Calculated properties

We ran transition-state theory with Eckart tunneling on ωB97M-V//ωB97X-D3(BJ) (ωB97X-V for some structures) on the gas-phase reaction MoOF4 + Si(OCH3)(OSiH3)3 → Mo(OSi(OSiH3)3)(CH3O)F4 (second reactant: a molecular model of a methoxy group; surface modeled: silica) (remark: not checked against measurements) and found that its log10 of the high-pressure-limit rate constant (cm³ molecule⁻¹ s⁻¹) at 100 °C is -25.1, its log10 of the high-pressure-limit rate constant (cm³ molecule⁻¹ s⁻¹) at 200 °C is -23.3, its log10 of the high-pressure-limit rate constant (cm³ molecule⁻¹ s⁻¹) at 300 °C is -22.2 and its log10 of the high-pressure-limit rate constant (cm³ molecule⁻¹ s⁻¹) at 400 °C is -21.3.
When the vapor-phase exchange reaction [Ni(acac)2] + SiCl4 → [Ni(acac)Cl] + SiCl3OC(CH3)(CHC(CH3)(O)) (acac: acetylacetonate) is calculated with transition-state theory with Eckart tunneling on ωB97M-V//ωB97X-D3(BJ) (remark: not checked against measurements; a ground state's spin is unsure; overstated, as the saddle lies below the reactants), the log10 of the high-pressure-limit rate constant (cm³ molecule⁻¹ s⁻¹) at 100 °C is -16.4, the log10 of the high-pressure-limit rate constant (cm³ molecule⁻¹ s⁻¹) at 200 °C is -16.3, the log10 of the high-pressure-limit rate constant (cm³ molecule⁻¹ s⁻¹) at 300 °C is -16.2 and the log10 of the high-pressure-limit rate constant (cm³ molecule⁻¹ s⁻¹) at 400 °C is -16.1.
We ran transition-state theory with Eckart tunneling on PW6B95-D3(BJ)//ωB97X-D3(BJ) on the gas-phase oxidative addition Ir(acac)(CO)2 + PH3 → IrH(acac)(PH2)(CO)2 (acac: acetylacetonate) (remark: the same calculation in ωB97M-V missed its lab check on rates; may be far slower at low pressure) and found that its log10 of the high-pressure-limit rate constant (cm³ molecule⁻¹ s⁻¹) at 100 °C is -26.4, its log10 of the high-pressure-limit rate constant (cm³ molecule⁻¹ s⁻¹) at 200 °C is -23.7, its log10 of the high-pressure-limit rate constant (cm³ molecule⁻¹ s⁻¹) at 300 °C is -21.8 and its log10 of the high-pressure-limit rate constant (cm³ molecule⁻¹ s⁻¹) at 400 °C is -20.5.
When the gas-phase abstraction Sn(N(CH3)2)4 + CH3 → Sn(CH3NCH2)(N(CH3)2)3 + CH4 is calculated with transition-state theory with Eckart tunneling on ωB97M-V//ωB97X-D3(BJ), the log10 of the high-pressure-limit rate constant (cm³ molecule⁻¹ s⁻¹) at 100 °C is -16.7, the log10 of the high-pressure-limit rate constant (cm³ molecule⁻¹ s⁻¹) at 200 °C is -15.9, the log10 of the high-pressure-limit rate constant (cm³ molecule⁻¹ s⁻¹) at 300 °C is -15.3 and the log10 of the high-pressure-limit rate constant (cm³ molecule⁻¹ s⁻¹) at 400 °C is -14.8.
We ran transition-state theory with Eckart tunneling on ωB97M-V//ωB97X-D3(BJ) on the gas-phase protolysis Pt(MeCp)(CH3)3 + CH3CH2OH → Pt(CH3CH2O)(MeCp)(CH3)2 + CH4 (remark: this method missed its lab check on rates) and found that its log10 of the high-pressure-limit rate constant (cm³ molecule⁻¹ s⁻¹) at 100 °C is -39.8, its log10 of the high-pressure-limit rate constant (cm³ molecule⁻¹ s⁻¹) at 200 °C is -34.7, its log10 of the high-pressure-limit rate constant (cm³ molecule⁻¹ s⁻¹) at 300 °C is -31.3 and its log10 of the high-pressure-limit rate constant (cm³ molecule⁻¹ s⁻¹) at 400 °C is -28.8.
We ran transition-state theory with Eckart tunneling on r2SCAN-D4//ωB97X-D3(BJ) on the gas-phase protolysis MoO2(OH)Cl + H2O → MoO2(OH)2 + HCl (remark: the same calculation in ωB97M-V missed its lab check on rates) and found that its log10 of the high-pressure-limit rate constant (cm³ molecule⁻¹ s⁻¹) at 100 °C is -18.5, its log10 of the high-pressure-limit rate constant (cm³ molecule⁻¹ s⁻¹) at 200 °C is -17.5, its log10 of the high-pressure-limit rate constant (cm³ molecule⁻¹ s⁻¹) at 300 °C is -16.8 and its log10 of the high-pressure-limit rate constant (cm³ molecule⁻¹ s⁻¹) at 400 °C is -16.3.
We ran transition-state theory with Eckart tunneling on PBE0-D3(BJ)//ωB97X-D3(BJ) on the gas-phase ligand exchange GeCl2(CH3)2 + Al(CH3)3 → GeCl(CH3)3 + Al(CH3)2Cl (remark: not checked against measurements) and found that its log10 of the high-pressure-limit rate constant (cm³ molecule⁻¹ s⁻¹) at 100 °C is -23.9, its log10 of the high-pressure-limit rate constant (cm³ molecule⁻¹ s⁻¹) at 200 °C is -22.1, its log10 of the high-pressure-limit rate constant (cm³ molecule⁻¹ s⁻¹) at 300 °C is -20.9 and its log10 of the high-pressure-limit rate constant (cm³ molecule⁻¹ s⁻¹) at 400 °C is -20.1.
When the protonolysis reaction BCl3(g) + PH3(g) → BCl2PH2(g) + HCl(g) is calculated with transition-state theory with Eckart tunneling on PW6B95-D3(BJ)//ωB97X-D3(BJ) (remark: the same calculation in ωB97M-V missed its lab check on rates), the log10 of the high-pressure-limit rate constant (cm³ molecule⁻¹ s⁻¹) at 100 °C is -30.8, the log10 of the high-pressure-limit rate constant (cm³ molecule⁻¹ s⁻¹) at 200 °C is -27.0, the log10 of the high-pressure-limit rate constant (cm³ molecule⁻¹ s⁻¹) at 300 °C is -24.5 and the log10 of the high-pressure-limit rate constant (cm³ molecule⁻¹ s⁻¹) at 400 °C is -22.6.